DFT results

[ωB97M-V/SMD//B3LYP-D4] the aqueous oxidation of the In-Sb bond of InCl2(H2O)-SbH2 (a cluster model of InSb) by H2O2, 3 further explicit waters, etchant at 1 mol/L, multistep oxidation (remark: this method missed its lab check; in ωB97M-V/SMD it lies below a neighboring minimum, so is no barrier from that side; the vibrations don't confirm a saddle; includes the metal's uptake of water; the metal may hold too few waters): relative Gibbs energy of TS3 (In-Sb scission, 25 °C, separated reactants = 0) = -246.1 kJ mol⁻¹